First-principles data

1. the reaction Rh(EtCp)(cod)* → Rh(cyclo[CH2CH2CHCHCH2CHCHCH])(EtCp)* + H* on Rh(111), cod: 1,5-cyclooctadiene: RPBE//rev-vdW-DF2 (remark: the reactant is unbound in this method, so this means little) activation energy (Ea) relative to the adsorbed reactant state 0.82 eV
2. bond cleavage in Mo(NH2)Cl4* yielding Mo(NH)Cl4* and H* on the Mo/N-terminated (001) facet of β-phase Mo2N: optB88-vdW//rev-vdW-DF2 (remark: the same calculation in rev-vdW-DF2 missed its lab check) activation energy (Ea) relative to the adsorbed reactant state 1.34 eV
3. the reaction AlCpCl* → AlCl* + (Cp)* on Al/Rh-terminated RhAl(110): optB88-vdW//rev-vdW-DF2 (remark: the same calculation in rev-vdW-DF2 missed its lab check) activation energy (Ea) relative to the adsorbed reactant state 0.23 eV
4. the reaction Al(N(CH3)2)Br* → Al(N(CH3)2)* + Br* on Al-terminated Al3Ti(110): optB88-vdW//rev-vdW-DF2 (remark: the same calculation in rev-vdW-DF2 missed its lab check; the top lies below the separated reactants or products) activation energy (Ea) relative to the adsorbed reactant state 0.77 eV
5. H transfer from adsorbed CNH2 to the Ni/Si-terminated NiSi(010) surface (unit cell with b < a < c) to give CNH* and H*: r2SCAN+rVV10//rev-vdW-DF2 (remark: the same calculation in rev-vdW-DF2 missed its lab check) activation energy (Ea) relative to the adsorbed reactant state 1.18 eV
6. W(CO)6(ads) → W(CO)5(ads) + CO(ads) on Si-terminated t-WSi2(112): rev-vdW-DF2 (remark: this method missed its lab check; the barrier may be far too high, as the path may not begin at the reactant's lowest pose) activation energy (Ea) relative to the adsorbed reactant state 0.28 eV, Ea,app (from the gas-phase reactant) -0.47 eV
7. elementary step cyclo[CCCHCHCH]* ⟶ CHCHCHCC* on the Si-terminated (10-12) facet of NbSi2: rev-vdW-DF2 (remark: this method missed its lab check; the surface itself rearranges) activation energy (Ea) relative to the adsorbed reactant state 1.82 eV
8. the reaction N2O* → N2* + O* on Ru(0001): optB88-vdW//rev-vdW-DF2 (remark: the same calculation in rev-vdW-DF2 missed its lab check) activation energy (Ea) relative to the adsorbed reactant state 0.04 eV, Ea,app (from the gas-phase reactant) -1.17 eV
9. CH3NH* -> CH3N* + H* on IrSi(011) with Si termination, in the b < a < c setting: r2SCAN+rVV10//rev-vdW-DF2 (remark: the same calculation in rev-vdW-DF2 missed its lab check) activation energy (Ea) relative to the adsorbed reactant state 1.48 eV
10. the reaction cyclo[C(CH2CH3)CH2CH2CH2CH]* → cyclo[C(CH2CH3)CH2CH2CHCH]* + H* on Mo(110): rev-vdW-DF2 (remark: this method missed its lab check) activation energy (Ea) relative to the adsorbed reactant state 0.34 eV, Ea,app (from the gas-phase reactant) -1.37 eV
11. reaction RuI* → Ru* + I* on Ru/Si-terminated CsCl-type RuSi(110): r2SCAN+rVV10//rev-vdW-DF2 (remark: the same calculation in rev-vdW-DF2 missed its lab check) activation energy (Ea) relative to the adsorbed reactant state 0.52 eV
12. reaction Al(N(CH3)2)I* → AlI* + N(CH3)2* on Al-terminated θ-CuAl2(001): optB88-vdW//rev-vdW-DF2 (remark: the same calculation in rev-vdW-DF2 missed its lab check) activation energy (Ea) relative to the adsorbed reactant state 1.04 eV
13. dissociation AlCl* → Al* + Cl* on Al/Sc-terminated Al3Sc(111): optB88-vdW//rev-vdW-DF2 (remark: the same calculation in rev-vdW-DF2 missed its lab check) activation energy (Ea) relative to the adsorbed reactant state 0.20 eV, Ea,app (from the gas-phase reactant) -1.75 eV
14. reaction Ni(CH2CHCH2)(Cp)* → Ni(cyclo[CCHCHCHCH])(CH2CHCH2)* + H* on Al/Ni-terminated NiAl(110) precovered with 2.1 CH2CHCH2 per nm², 0.94 nm² surface supercell: r2SCAN+rVV10//rev-vdW-DF2 (remark: the same calculation in rev-vdW-DF2 missed its lab check on clean surfaces' barriers) activation energy (Ea) relative to the adsorbed reactant state 1.21 eV, Ea,app (from the gas-phase reactant) 0.42 eV, change in apparent activation energy relative to the clean surface, both measured from the gas phase 0.40 eV
15. splitting of SiH3SiH2SiH2* into SiH2SiH2* and SiH3* on the NiSi2(111) surface with silicon as the outermost layer: optB88-vdW//rev-vdW-DF2 (remark: the same calculation in rev-vdW-DF2 missed its lab check) activation energy (Ea) relative to the adsorbed reactant state 0.94 eV
16. elementary step SiHI3* → SiHI2* + I* at the Co/Si-terminated (100) surface of CoSi: RPBE//rev-vdW-DF2 (remark: an adsorbate has partly split; the barrier may be too low, as DFT didn't follow the whole path; it probably has a faster way to split) activation energy (Ea) relative to the adsorbed reactant state 0.19 eV
17. surface reaction CH3CH2CH2CH* → CH3CH2CH2C* + H* on the Al-terminated γ-TiAl(110) surface: optB88-vdW//rev-vdW-DF2 (remark: the same calculation in rev-vdW-DF2 missed its lab check) activation energy (Ea) relative to the adsorbed reactant state 0.44 eV
18. the reaction Ta(CH3C(CH2)(CH3)N)* → Ta* + CH3C(CH2)(CH3)N* on Si-terminated TaSi2(10-12): RPBE//rev-vdW-DF2 (remark: the saddle has no imaginary mode on a rigid slab; the surface itself rearranges) activation energy (Ea) relative to the adsorbed reactant state 1.68 eV
19. reaction Ta(N(CH3)2)2(NH2)* → Ta(HN(CH3)2)(N(CH3)2)(NH)* on N-terminated ε-TaN(10-11): optB88-vdW//rev-vdW-DF2 (remark: the same calculation in rev-vdW-DF2 missed its lab check) activation energy (Ea) relative to the adsorbed reactant state 1.17 eV
20. reaction Mo((CH3)3CN)2(N(CH3)2)2* → Mo((CH3)3CN)(N(CH3)2)2* + (CH3)3CN* on Si-terminated hexagonal MoSi2(10-11): r2SCAN+rVV10//rev-vdW-DF2 (remark: the same calculation in rev-vdW-DF2 missed its lab check; the saddle has no imaginary mode on a rigid slab) activation energy (Ea) relative to the adsorbed reactant state 0.44 eV, Ea,app (from the gas-phase reactant) -2.37 eV
21. Cl–H bond scission of HCl* to Cl* + H* over the Al/Ir termination of IrAl(110): optB88-vdW//rev-vdW-DF2 (remark: the same calculation in rev-vdW-DF2 missed its lab check; the saddle is mainly another motion than the bond's breaking) activation energy (Ea) relative to the adsorbed reactant state 0.08 eV, Ea,app (from the gas-phase reactant) -0.22 eV
22. reaction Ir(MeCp)(chd)* → Ir(chd)* + (MeCp)* on Ir(111), chd: 1,3-cyclohexadiene: r2SCAN+rVV10//rev-vdW-DF2 (remark: the same calculation in rev-vdW-DF2 missed its lab check; the path may rise further; only an estimate, as no saddle converged) activation energy (Ea) relative to the adsorbed reactant state 0.25 eV, Ea,app (from the gas-phase reactant) -1.32 eV
23. the reaction Ti(NH)I4* → Ti(NH)I3* + I* on N/Ti-terminated TiN(100): r2SCAN+rVV10//rev-vdW-DF2 (remark: the same calculation in rev-vdW-DF2 missed its lab check; the barrier may be too low, as DFT didn't follow the whole path) activation energy (Ea) relative to the adsorbed reactant state 0.26 eV
24. splitting of SiH3N(CH3)2* into N(CH3)2* and SiH3* on the Mo5Si3(110) surface with silicon as the outermost layer: optB88-vdW//rev-vdW-DF2 (remark: the same calculation in rev-vdW-DF2 missed its lab check; further bonds break past the saddle) activation energy (Ea) relative to the adsorbed reactant state 0.49 eV, Ea,app (from the gas-phase reactant) -0.92 eV